MnPdO4 (No. 2), substitutional tungsten impurity at the manganese site, 1 in every 6 substituted / HSE06 (remark: doubtful: the moment doesn't fit the electron count, so bands are partly filled on this k-mesh) / calculated largest Eg near the Fermi energy 0.828 eV / calculated energy of the lowest unoccupied state relative to the highest occupied state 0.000 eV / net spin magnetization integrated over the cell 2.75 μ_B / maximum local spin moment 3.039 μ_B
In8PAs7 (No. 8), substitutional lead impurity at the indium site (site 5 of 8), 1 in every 16 substituted / MACE-MPA-0 (machine-learned potential) / ΔE_sub 0.95 eV